According to MS2, SnGeO4 (F-43m) (remark: doubtful) has a hole effective mass (harmonic mean over directions) of 2.685 m_0. At the r2SCAN level, Ga2ScYO6 (P-3m1, no. 164) (+3% biaxial strain in the (10-10) plane, other dimensions held) shows a hole effective mass (harmonic mean over directions) of 1.245 m_0, an elastic strain energy of 25.57 meV/atom and an average in-plane normal stress (+ tensile, − compressive) of 11.30 GPa.